Simulation summary

We ran r2SCAN+rVV10 on KAgSe (P4/nmm) and found that its shear modulus is 15.2 GPa and its Young's modulus is 39.7 GPa. We ran PBE on GdMgPt₂ (P6₃/mmc) and found that its shear modulus is 40.5 GPa and its Young's modulus is 108 GPa. We ran r²SCAN on PtS (P42/mmc) (no spin) and found that its shear modulus is 36 GPa and its Young's modulus is 99 GPa. We ran PBE on LiNbO3-type magnesium metastannate and found that its shear modulus is 86 GPa and its Young's modulus is 217 GPa.